First-principles data

r2SCAN+D4 gives BMg3N3 (space group P63/m, #176) an electron effective mass m* of 0.33 m₀.

PBEsol gives GeIrTa (space group F-43m, #216) an electron effective mass m* of 0.26 m₀.

PBEsol predicts that ordered Sc0.1Ga0.1Al0.8N (space group C2/m, #12) (remark: doubtful) has an electron effective mass m* of 0.69 m₀.

rSCAN gives BrCl3Cs2I2Sn (space group Fmm2, #42) an electron effective mass m* of 0.47 m₀.

r2SCAN+D4 predicts that ClSbSe (space group R-3m, #166) has an electron effective mass m* of 0.26 m₀.

r2SCAN gives ordered Sn0.5Ge0.5Te2 (space group I-4, #82) (remark: doubtful: it relaxed to a cell whose proportions differ from the given one's by over 8%) an electron effective mass m* of 0.46 m₀.

PBEsol gives ordered In0.25Al0.75Sb (space group P1, #1) (remark: doubtful) an electron effective mass m* of 0.18 m₀.

r2SCAN+rVV10 gives O16SeSr2TeV4 (space group C2/m, #12) an electron effective mass m* of 1.15 m₀.

LDA predicts that Cd6SSeTe4 (space group Cm, #8) has an electron effective mass m* of 0.05 m₀.

r2SCAN gives AcCsS2 (space group R3m, #160) an electron effective mass m* of 0.61 m₀.

r2SCAN+rVV10 predicts that a sheet of AsClTe (space group P63mc, #186) (2 layers thick) has an electron effective mass m* of 0.20 m₀.

r2SCAN predicts that ordered Mg0.4Cd0.6S0.2Te0.8 (space group Imm2, #44) has an electron effective mass m* of 0.16 m₀.